Computed values

When a (11-20) slab of rhombohedral YKS2 [No. 166] (film thickness 8.1 Å) is calculated with SCAN (remark: doubtful: it includes the strain energy of another functional's geometry), the surface energy γ is 0.8 J/m2.
We ran LDA on a (11-20) slab of hexagonal Fe3Ge2 [No. 187] (film thickness 3.9 Å) and found that its workfunction is 4.6 eV.
When monoclinic AlCl3 [No. 12] (with +2.4% equibiaxial strain applied parallel to (001)) is calculated with LDA, the calculated largest gap near EF is 4.776 eV and the calculated HOMO-LUMO gap is 4.776 eV.
We ran r²SCAN+rVV10 on orthorhombic TiHfPbSrO6 [No. 47] and found that its electron band mass is 0.80 m0.
When orthorhombic NiPdCoFe3 [No. 38] is calculated with r²SCAN+rVV10, the mean density of states in a window of roughly ±0.2 eV centred on EF is 0.857 states/eV per atom, the spin polarisation of the electronic states near the Fermi level is -68.34 % and the largest single-site spin moment (m_max) is 3.134 Bohr magnetons.
When the point defect Ge_Ga (next to 4 Sb) in monoclinic AlGa2AsSb2 [No. 4] (1-in-8 replacement) is calculated with GGA-PBEsol, the lattice parameter a is 4.275 Å, the cell length b is 6.917 Å, the c-axis lattice parameter is 11.14 Å, the average of the 4 shortest interatomic distances from the doping site is 2.672 Å and the ΔV/V (per-atom volumes) is 0.585 %.
We ran r²SCAN+D3(BJ) on trigonal TiZrHf2Cl12 [No. 162] (remark: doubtful: the k-mesh, or the interpolation on it, may be too coarse) and found that its magnetization M is 0.0 Bohr magnetons per atom.
We ran revPBE+D3(BJ) on a (111) slab of alpha-Sn (3.8-Å-thick slab passivated with hydrogen) and found that its calculated VBM–CBM gap is 0.7 eV. When bulk Sn (α (gray tin), Fd-3m) is measured, the band gap is 0.0 eV (zero-gap).
We ran GGA-PBE on Li substituting for Ga in A15 Mo3Ga [Pm-3n] (1 in 8) and found that its ΔE_sub is 1.7 eV.
We ran GGA-PBEsol on a (10-10) slab of hexagonal MoN [No. 194] (film thickness 9.8 Å) and found that its mean density of states in a window of roughly ±0.2 eV centred on EF is 0.484 states/eV per atom.
We ran GGA-PBE on a (100) slab of monoclinic ScGaO3 [No. 12] (film thickness 19.0 Å) and found that its average nearest-neighbour interatomic distance is 1.905 Å, its slab thickness d between the centres of the outermost atoms is 16.83 Å and its minimum interatomic distance is 1.843 Å.
We ran GGA-PBE on Hg4Cd4Se4TeS3 [Imm2] and found that its formation energy is -0.4 eV/atom.
We ran r²SCAN on the point defect Bi_Se in pyrite-type OsSe2 (1-in-16 replacement) (remark: doubtful) and found that its mean density of states in a window of roughly ±0.4 eV centred on EF is 0.248 states/eV per atom.
We ran LDA on the point defect Cl_Se (site 2 of 2) in trigonal HgCd5Se2Te4 [No. 156] (1-in-6 replacement) (remark: doubtful: the moment doesn't fit the electron count, so bands are partly filled on this k-mesh) and found that its net μ_spin per cell is 0.542 Bohr magnetons and its largest single-site spin moment (m_max) is 0.095 Bohr magnetons.
When a sheet of HfTe2 [P-3m1] (2 layers) is calculated with LDA, the workfunction is 5.0 eV.
When orthorhombic Sn2Ag3Li3 [No. 47] is calculated with PW91 (remark: doubtful: it includes the strain energy of another functional's geometry), the formation energy is -0.2 eV/atom.